First-principles data

Compound & System & Functional & Remark & Stable charge state throughout the Si band gap [e] \\
\hline
Si dangling bond (backed by two O and one Si) with added Cl near the interface of SiO2 on Si(110) & 1.4 Å into the a-SiO2 from interface 1 & DFT (r2SCAN) & one site in one model; shallow levels aren't counted; a lower structure may be missing & 0.00 \\
Si dangling bond (backed by two Si and one O) with added OH near the interface of La-doped HfO2/SiO2 on Si(001) & 0.4 Å into the silicon from its lower (001) interface with SiO2 (interface 4) & DFT (r2SCAN) & one site in one model; shallow levels aren't counted; a lower structure may be missing & 0.00 \\
an N dangling bond (backed by two Si) near the interface of Si4O5N2 on Si(001) & 4.5 Å into the amorphous Si4O5N2 from interface 2 & TASK & one site in one model; shallow levels aren't counted & -1 \\
H interstitial near the Si(001) interface with Al2O3 & 0.2 Å into the Si from interface 2, the lower (001) face of Si against Al2O3, bonded to 1 O at charge +1, bonded to 1 Si at charge -1 & TASK & one site in one model; shallow levels aren't counted & -1 \\
near-interfacial oxygen vacancy in the HfO2/Si(001) system & 2.6 Å into amorphous HfO2 from interface 2, the lower (001) face of Si against HfO2, site bonded to 3 Hf & hybrid DFT (HSE06) & one site in one model; shallow levels aren't counted; a lower structure may be missing & 2 \\
Si2N• center near the Si3N4/Si(001) interface & 0.6 Å into the a-Si3N4 from interface 2 & DFT (r2SCAN) & one site in one model; shallow levels aren't counted & -1 \\